NiCoMg [Amm2, No. 38] by DFT (r2SCAN) → calculated electronic band gap 0.00 eV
Ta2Zn4O9 [P-3c1, No. 165] by hybrid DFT (HSE06) → calculated electronic band gap 4.81 eV
ZrBa6O8 [Fm-3m, No. 225] by an optimally tuned hybrid with spin-orbit coupling → calculated electronic band gap 4.77 eV
In3AsSe2S [Cm] by TASK → calculated electronic band gap 1.59 eV